Crystal & Case & Functional & Remark & Result \\
\hline
step in which adsorbed CH3C(CH2)CH2 and adsorbed O react to give adsorbed CH3C(CH)CH2 and adsorbed OH on Mo(321) & - & harmonic transition-state theory on RPBE//rev-vdW-DF2 & - & log10 of the forward rate constant in s⁻¹ (200 °C, per site at unit coverages) -3.8; log10 of the forward rate constant in s⁻¹ (300 °C, per site at unit coverages) -1.0; log10 of the forward rate constant in s⁻¹ (400 °C, per site at unit coverages) 1.0; log10 of the backward rate constant in s⁻¹ (300 °C, per site at unit coverages) 2.8 \\
surface reaction CH3CHCH_ads → CH3CCH_ads + H_ads on single-crystal Ru(10-15) & - & harmonic transition-state theory on rev-vdW-DF2 & this method missed its lab check on barriers & log10 of the forward rate constant in s⁻¹ (200 °C) 12.2; log10 of the forward rate constant in s⁻¹ (300 °C) 12.4; log10 of the forward rate constant in s⁻¹ (400 °C) 12.5; log10 of the backward rate constant in s⁻¹ (300 °C, per site at unit coverages) 5.1 \\
reaction Ru(dmbd)(CO)3* → Ru(CO)3* + dmbd* on Al-terminated RuAl(100) & dmbd: 2,3-dimethylbutadiene & harmonic transition-state theory on optB88-vdW//rev-vdW-DF2 & the same calculation in rev-vdW-DF2 missed its lab check on barriers; DFT didn't follow the whole path & log10 of the forward rate constant in s⁻¹ (200 °C) 9.4; log10 of the forward rate constant in s⁻¹ (300 °C) 10.1; log10 of the forward rate constant in s⁻¹ (400 °C) 10.6; log10 of the backward rate constant in s⁻¹ (300 °C, per site at unit coverages) -15.4; log10 of the reaction probability per collision from the gas (300 °C) 0.0 \\
dissociation of MoO(NH)Cl2* into MoOCl2* and NH* on Mo/N-terminated β-Mo2N(001) & - & harmonic transition-state theory on RPBE//rev-vdW-DF2 & - & log10 of the forward rate constant in s⁻¹ (200 °C) -2.8; log10 of the forward rate constant in s⁻¹ (300 °C) 0.0; log10 of the forward rate constant in s⁻¹ (400 °C) 1.9; log10 of the backward rate constant in s⁻¹ (300 °C, per site at unit coverages) 3.9 \\
reaction chain-C6* → 2 CCC* on Al/Sc-terminated Al3Sc(111) & chain-C6: a chain of bare carbon atoms & harmonic transition-state theory on rev-vdW-DF2 & this method missed its lab check on barriers & log10 of the forward rate constant in s⁻¹ (200 °C) -1.6; log10 of the forward rate constant in s⁻¹ (300 °C) 1.0; log10 of the forward rate constant in s⁻¹ (400 °C) 2.8; log10 of the backward rate constant in s⁻¹ (300 °C, per site at unit coverages) -0.1 \\
the reaction CH3C(CH2)NCHC* → CH2C(CH2)NCHC* + H* on Ni-terminated δ-Ni2Si(100) (axes b < a < c) & - & harmonic transition-state theory on RPBE//rev-vdW-DF2 & the surface itself rearranges & log10 of the forward rate constant in s⁻¹ (200 °C) 3.3; log10 of the forward rate constant in s⁻¹ (300 °C) 4.9; log10 of the forward rate constant in s⁻¹ (400 °C) 6.1; log10 of the backward rate constant in s⁻¹ (300 °C, per site at unit coverages) 8.2 \\
cyclo[CH2CH2CH2CH2CH]* → cyclo[CH2CH2CH2CHCH]* + H* on Al/Rh-terminated RhAl(110) & - & harmonic transition-state theory on r2SCAN+rVV10//rev-vdW-DF2 & the same calculation in rev-vdW-DF2 missed its lab check on barriers & log10 of the forward rate constant in s⁻¹ (200 °C) 10.4; log10 of the forward rate constant in s⁻¹ (300 °C) 10.9; log10 of the forward rate constant in s⁻¹ (400 °C) 11.2; log10 of the backward rate constant in s⁻¹ (300 °C, per site at unit coverages) 3.0 \\
splitting of Hf(NH2)Cl2* into HfCl2* + NH2* on the mixed hafnium/nitrogen-terminated HfN(100) surface & - & harmonic transition-state theory on rev-vdW-DF2 & this method missed its lab check on barriers & log10 of the forward rate constant in s⁻¹ (200 °C) 3.1; log10 of the forward rate constant in s⁻¹ (300 °C) 4.8; log10 of the forward rate constant in s⁻¹ (400 °C) 6.0 \\
SiF2(ads) → SiF(ads) + F(ads) on Si-terminated RhSi(011) (MnP type, axes b < a < c) & - & harmonic transition-state theory on optB88-vdW//rev-vdW-DF2 & the same calculation in rev-vdW-DF2 missed its lab check on barriers & log10 of the forward rate constant in s⁻¹ (200 °C) 7.5; log10 of the forward rate constant in s⁻¹ (300 °C) 8.4; log10 of the forward rate constant in s⁻¹ (400 °C) 9.1; log10 of the backward rate constant in s⁻¹ (300 °C, per site at unit coverages) 9.3; log10 of the reaction probability per collision from the gas (300 °C) 0.0 \\
the reaction Si3H8* + Cl* → SiH3SiH2SiH2* + HCl* on Ni/Si-terminated NiSi(111) & - & harmonic transition-state theory on rev-vdW-DF2 & this method missed its lab check on barriers & log10 of the forward rate constant in s⁻¹ (200 °C, per site at unit coverages) -0.5; log10 of the forward rate constant in s⁻¹ (300 °C, per site at unit coverages) 1.6; log10 of the forward rate constant in s⁻¹ (400 °C, per site at unit coverages) 3.1; log10 of the backward rate constant in s⁻¹ (300 °C, per site at unit coverages) 7.5 \\
step in which adsorbed C2H4 and adsorbed O react to give adsorbed CH2CH and adsorbed OH on Ir(111) & - & harmonic transition-state theory on r2SCAN+rVV10//rev-vdW-DF2 & the same calculation in rev-vdW-DF2 missed its lab check on barriers & log10 of the forward rate constant in s⁻¹ (200 °C, per site at unit coverages) 0.1; log10 of the forward rate constant in s⁻¹ (300 °C, per site at unit coverages) 2.3; log10 of the forward rate constant in s⁻¹ (400 °C, per site at unit coverages) 3.9; log10 of the backward rate constant in s⁻¹ (300 °C, per site at unit coverages) 2.7 \\
reaction Al(C2H5)(Cp)* → Al(C2H5)* + (Cp)* on Al-terminated Al3Ti(110) & - & harmonic transition-state theory on r2SCAN+rVV10//rev-vdW-DF2 & the same calculation in rev-vdW-DF2 missed its lab check on barriers; the saddle has no imaginary mode on a rigid slab & log10 of the forward rate constant in s⁻¹ (200 °C) 10.2; log10 of the forward rate constant in s⁻¹ (300 °C) 10.6; log10 of the forward rate constant in s⁻¹ (400 °C) 10.9; log10 of the backward rate constant in s⁻¹ (300 °C, per site at unit coverages) 9.0 \\